Compound; Symmetry; Method; Shear modulus of elasticity [GPa]; Young's modulus E [GPa]
PdIn7As8S32; C2; r²SCAN+rVV10; 12; 30
Pd7RhSb16Sm8; I-4m2; DFT-PBEsol; 34; 89
CuNi5Si3; P63/mcm; DFT-r2SCAN; 66; 180
MgTe; Fm-3m; r²SCAN+rVV10; 35.3; 86.2
B2H2In2O18P4Rb2; P-1; DFT-r2SCAN; 32; 82
BaCaGa4O8; Imm2; DFT-r2SCAN; 45; 116
Pd7Te; Fm-3m; DFT-r2SCAN; 26; 75
Ca8Mn15NiSb16; Cm; r²SCAN+rVV10; 23; 61
Rb2S3Si; C2/m; r²SCAN+rVV10; 9; 24
CdHgTe2; I-42d; r²SCAN+rVV10; 13; 36
GaSeZr; P4/nmm; r²SCAN+rVV10; 50; 131
NiAuBi2; P-3m1; DFT-r2SCAN; 26; 71
Nb5W3; P4/mmm; DFT-r2SCAN; 52; 144
N2Sr; I4/mmm; DFT-r2SCAN; 38; 98
Ti3B3N; Cmcm; DFT-r2SCAN; 193; 461
AlNb5; Cmmm; r²SCAN+rVV10; 53; 143